Computed values

CuBO2 in I-42d, electrons | HSE06 + SOC | highest power factor over relaxation time (300 K): 3.0 ×10¹⁰ W/(m K² s) | highest power factor over relaxation time (600 K): 8.4 ×10¹⁰ W/(m K² s) | highest power factor over relaxation time (900 K): 15 ×10¹⁰ W/(m K² s)